Q: What does DD-PBE0 on HSE06 geometries give for the H_i–V_N complex in β-Si3N4 (charge -3, spin 1/2, on the N site with 3 Si at a mean 1.74 Å, about Cs symmetry)?
A: The combined contribution of all hydrogen atoms to the net spin magnetisation is 0.01 electrons, the combined contribution of all nitrogen atoms to the net spin magnetisation is 0.30 electrons and the combined contribution of all silicon atoms to the net spin magnetisation is 0.68 electrons.

Task: estimate the DD-PBE0 on HSE06 geometries result for the H_i–La_Hf complex in monoclinic HfO2 (charge -1, spin 1/2, about C1 symmetry) (remark: this charge is never the stable one).
Answer: combined contribution of all hydrogen atoms to the net spin magnetisation 0.01 electrons, combined contribution of all hafnium atoms to the net spin magnetisation 0.64 electrons, combined contribution of all lanthanum atoms to the net spin magnetisation 0.00 electrons and combined contribution of all oxygen atoms to the net spin magnetisation 0.35 electrons

Q: What does DD-PBE0 on HSE06 geometries give for P on Si's site next to interstitial H in Si2N2O in Cmc21 (charge +1, spin 1/2, about C1 symmetry) (remark: this charge is never the stable one)?
A: The combined contribution of all hydrogen atoms to the net spin magnetisation is 0.86 electrons, the combined contribution of all nitrogen atoms to the net spin magnetisation is 0.09 electrons, the combined contribution of all oxygen atoms to the net spin magnetisation is 0.05 electrons, the combined contribution of all phosphorus atoms to the net spin magnetisation is 0.00 electrons and the combined contribution of all silicon atoms to the net spin magnetisation is 0.00 electrons.